First-principles data

Q: What does DFT-LDA give for Nb5VN3 in Cm (remark: doubtful: it includes the strain energy of another functional's geometry)?
A: The formation energy referenced to the P-31m phases of Nb2N and V2N is 34.98 meV/atom.

Task: estimate the r2SCAN+rVV10 result for NbV5N3 in Cm (remark: doubtful: it includes the strain energy of another functional's geometry).
Answer: formation energy referenced to the P-31m phases of Nb2N and V2N 37.54 meV/atom